According to r²SCAN+U, Ni$_{2}$Te$_{3}$O$_{8}$ in C2/c (calculated at 300 K) has a cubic anharmonic force as a percentage of the harmonic force at classical thermal displacements of 15, a percentage share of four-phonon interactions in the scattering of heat-conducting phonons of 6 and a percentage of lattice thermal conductivity from wave-like tunnelling of 10.
At the r2SCAN level, Na4P3 in Cmcm (at 300 K) shows a cubic anharmonic force as a percentage of the harmonic force at classical thermal displacements of 26, a percentage share of four-phonon interactions in the scattering of heat-conducting phonons of 12 and a percentage of lattice thermal conductivity from wave-like tunnelling of 17.